Calculated properties

Calculations on a neutral vacant yttrium site (next to 3 Al, 1 Ga and 7 Y) in Y$_{8}$GaAl$_{2}$ in P$\bar{1}$ (33-atom host supercell) with r2SCAN yield a mean outward shift of the defect site's first shell of neighbours of -0.196 Å and a largest shift of a host atom of 0.836 Å.
With r2SCAN-L, we obtain for a gold atom occupying an iridium lattice site in IrGe$_{4}$ in P3$_{1}$21 (substituted fraction x = 1/6) (remark: doubtful: it includes the strain energy of another functional's geometry) a substitution energy of 1.8 eV.
Calculations on Cs₂Rb₂SSe₄Te in Cm with WC (remark: doubtful: it includes the strain energy of another functional's geometry) yield an energy of formation of -0.8 eV per atom.
With HSEsol, we obtain for the USi$_{3}$(311) surface in Pm$\bar{3}$m (film 12.0 angstroms in thickness) a density of states within about 0.2 eV of the Fermi level of 0.588 states/eV per atom.